formula; symmetry; system; functional; remark; result
rhombohedral CGePb₂; R3m; -; GGA-PBEsol; -; formation energy from the elements 1.0 eV atom⁻¹
(110) tetragonal HfN₄Ti₂Zr surface; P4mm; 11.0 Å thick layer; r²SCAN; -; "average nearest-neighbor distance 2.110 Å; slab thickness between the outermost nuclei 9.124 Å; min. internuclear distance 2.014 Å"
monoclinic Br₄OsY₄; C2/c; cobalt incorporated on the osmium sublattice (Co_Os), site fraction 1/4; r2SCAN+rVV10; doubtful: it includes the strain energy of another functional's geometry; substitutional energy 1.3 eV
(100) orthorhombic AsCaMgSbSr surface; Cmc2₁; 9.0 Å thick layer; vdW-DF3-opt2; doubtful: it includes the strain energy of another functional's geometry; surface energy γ 0.9 J/m²
orthorhombic Hf₅Zn; Cmmm; molybdenum incorporated on the hafnium sublattice (Mo_Hf) (site 1 of 3), site fraction 1/30; r²SCAN; -; "lattice constant a 4.406 Å; unit-cell parameter b 12.70 Å; unit-cell parameter c 4.396 Å; doped-site bond distance d_avg, averaged over the 12 nearest neighbours 3.022 Å; volumetric strain based on volume per atom -1.131 %"
(110) monoclinic Ba₂MgSr₈ surface; C2/m; 18.2 Å thick layer; GGA-PBEsol; -; DOS near EF (about ±0.2 eV) 1.381 states/eV per atom
monoclinic Cd₃HgSe₂Te₂; Cm; antimony incorporated on the tellurium sublattice (Sb_Te) (next to 2 Cd and 2 Hg), site fraction 1/8; HSE; -; "calculated widest DOS gap near the Fermi level EF 0.520 eV; calculated energy gap between occupied and unoccupied states 0.000 eV"
(11-20) trigonal BeHSbSr surface; P3m1; 4.2 Å thick layer; GGA-PBEsol; -; EA 3.1 eV
Ba3Pd7In2; C2/m; Tl substituting for In, 1 in 6; r²SCAN; -; substitutional energy 0.7 eV
tetragonal Hf₂Ni₉Pd; P4/mmm; neutral nickel vacancy (V_Ni) (site 4 of 4), 48-atom supercell, referenced to the pure elements; r²SCAN; -; E_form 1.2 eV
tetragonal Cu₄NiPt₂Rh; I4/mmm; -; MACE-MPA-0 (machine-learned potential); -; "modulus of rigidity (Hill average) 63.14 GPa; Young's modulus (Voigt–Reuss–Hill average) 168.3 GPa; elastic tensor component C11 272.6 GPa; elastic tensor component C12 87.30 GPa; elastic tensor component C13 148.3 GPa; elastic tensor component C33 198.8 GPa"
monoclinic Ga₅InSSe₅; Cm; freestanding sheet, 1-layer slab; HSE06+D3; -; "average nearest-neighbor distance 2.439 Å; vertical distance between the top and bottom atoms 4.967 Å; lattice constant a 3.776 Å; unit-cell parameter b 19.62 Å"
hexagonal AsClTe; P6₃mc; freestanding sheet, 1-layer slab; HSE06+D3(BJ); doubtful; EA 5.2 eV
Pb5S2SeTe2; Imm2; (010) surface, 12.4 Å film; LDA; -; calculated smallest valence-to-conduction band gap at the same k-point 1.037 eV
Ta4NbC4; I4/m; N substituting for C, 1 in 16; HSE; doubtful: it includes the strain energy of another functional's geometry; substitutional energy -0.6 eV
MgZnO2; P63mc; neutral Mg vacancy, 32-atom cell, from the pure elements; HSE; doubtful: it includes the strain energy of another functional's geometry; E_form 8.9 eV
(110) tetragonal CaLa₅ surface; P4/mmm; 7.7 Å thick layer; r²SCAN; -; "average nearest-neighbor distance 3.529 Å; slab thickness between the outermost nuclei 5.495 Å; min. internuclear distance 3.437 Å"
trigonal titanium aluminide (TiAl); P3m1; tantalum incorporated on the titanium sublattice (Ta_Ti) (site 1 of 5), site fraction 1/20; GGA-PBEsol; -; DOS near EF (about ±0.4 eV) 0.873 states/eV per atom
(110) cubic CuHfRhZn surface; F-43m; 10.9 Å thick layer; GGA-PBEsol; -; electron work function 4.3 eV
CsCl-type cobalt monosilicide; Pm-3m; indium incorporated on the silicon sublattice (In_Si), site fraction 1/16; GGA-PBEsol; -; "DOS near EF (about ±0.4 eV) 0.573 states/eV per atom; total magnetization of the cell 0.000 μ_B; highest spin moment of any atom 0.000 μ_B"
rhombohedral iron(III) oxide (Fe₂O₃); R-3c; germanium incorporated on the oxygen sublattice (Ge_O), site fraction 1/24; HSE; doubtful: it includes the strain energy of another functional's geometry; substitutional energy 0.3 eV
TiVSnS6; R3; sheet, 1 layer; r2SCAN+D3(BJ); -; DOS near EF (about ±0.2 eV) 0.320 states/eV per atom
trigonal MnO₆Pd₂; P-31m; -; B3PW91; -; calculated band gap 2.7 eV
FePt2Ni; -; (100) film, about 9 Å thick; rev-vdW-DF2; -; electron work function 5.3 eV
(100) tetragonal Ag₃Au₄Pd surface; I4/mmm; 10.1 Å thick layer; BEEF-vdW; doubtful: it includes the strain energy of another functional's geometry; surface energy γ 0.9 J/m²
monoclinic CuGe₄La₂Ni; C2; lead incorporated on the germanium sublattice (Pb_Ge) (site 2 of 4), site fraction 1/16; GGA-PBEsol; -; DOS near EF (about ±0.4 eV) 0.360 states/eV per atom
monoclinic MoRu₅Ta₂W₂; P2/m; -; vdW-DF2; -; DOS near EF (about ±0.4 eV) 0.704 states/eV per atom
monoclinic Al₄As₄GaSb; Cm; -; optPBE-vdW; -; mean atomic volume 25 A^3/atom
tetragonal Cu₄O₃; I4₁/amd; cadmium incorporated on the copper sublattice (Cd_Cu) (4-fold site), site fraction 1/16; r²SCAN; -; "unit-cell parameter c 9.841 Å; doped-site bond distance d_avg, averaged over the 4 nearest neighbours 2.200 Å; volumetric strain based on volume per atom 3.531 %"
rhombohedral At₃Sb; R-3; freestanding sheet, layer count 3; rVV10; -; me* 0.20 mₑ
Mg2Zn6S7Se; Cm; In substituting for Zn (site 1 of 6), 1 in 12; r²SCAN; -; "lattice constant a 26.36 Å; unit-cell parameter b 3.926 Å; unit-cell parameter c 6.816 Å; doped-site bond distance d_avg, averaged over the 4 nearest neighbours 2.619 Å; volumetric strain based on volume per atom 2.791 %"
(110) orthorhombic NbRh surface; Pmma; 6.5 Å thick layer; r2SCAN+rVV10; doubtful: it includes the strain energy of another functional's geometry; surface energy γ 3.0 J/m²